Computed values

NbMoRuC (11-20) [No. 187], 6.0 Å thick film by HSE06 hybrid DFT -> D(E) averaged from about 0.2 eV below to about 0.2 eV above EF 0.453 states/eV per atom
Hf3ZrFe4 [P4/mmm], (110) surface, 8.8 Å film by GGA-PBEsol (remark: doubtful) -> D(E) averaged from about 0.2 eV below to about 0.2 eV above EF 0.954 states/eV per atom
NiCu3Al6 (11-20) [No. 156], 8.2 Å thick film by r2SCAN meta-GGA -> D(E) averaged from about 0.2 eV below to about 0.2 eV above EF 0.255 states/eV per atom
PdNiIn2 [Fm-3m] by HSE06 hybrid DFT -> D(E) averaged from about 0.2 eV below to about 0.2 eV above EF 0.288 states/eV per atom, average Fermi velocity 12.09 10⁵ m/s
RuNi3Al4 (1 1 0) [No. 123], 8.3 Å thick film by r²SCAN+rVV10 -> D(E) averaged from about 0.2 eV below to about 0.2 eV above EF 0.453 states/eV per atom
MgNi2Al (1 1 0) [No. 123], 6.1 Å thick film by GGA-PBEsol -> D(E) averaged from about 0.2 eV below to about 0.2 eV above EF 0.593 states/eV per atom
Ag3CuAl3 (1 1 0) [No. 107], 6.3 Å thick film by r²SCAN+rVV10 (remark: doubtful) -> D(E) averaged from about 0.2 eV below to about 0.2 eV above EF 0.303 states/eV per atom
Mn2CoSb (1 1 0) [No. 216], 4.2 Å thick film by r2SCAN meta-GGA -> D(E) averaged from about 0.2 eV below to about 0.2 eV above EF 0.533 states/eV per atom, spin polarization P close to the Fermi level -59.37 %, largest local spin magnetic moment μ_spin 3.951 Bohr magnetons
SrCaF2 (11-20) [No. 166], 12.3 Å thick film by r2SCAN meta-GGA -> D(E) averaged from about 0.2 eV below to about 0.2 eV above EF 0.264 states/eV per atom
MgHfZrAg [P4mm], (110) surface, 11.1 Å film by GGA-PBEsol -> D(E) averaged from about 0.2 eV below to about 0.2 eV above EF 0.983 states/eV per atom
RhIn2 [Fm-3m], (111) surface, 3.6 Å film by r2SCAN meta-GGA (remark: doubtful) -> D(E) averaged from about 0.2 eV below to about 0.2 eV above EF 0.601 states/eV per atom
MoNiAs [No. 189] by N12 -> D(E) averaged from about 0.2 eV below to about 0.2 eV above EF 0.836 states/eV per atom